Simulation summary

r2SCAN+rVV10 predicts that one Zn atom on a substrate-free 1T-PtSe2 single layer with an isolated Se vacancy in the upper atomic plane of Se (where it lands from above) has a Bader charge of Zn of 0.65 e, a Hirshfeld moment of Zn of 0.11 μB, a net spin moment of 2 μB and a shortest Zn-Pt distance of 2.45 Å.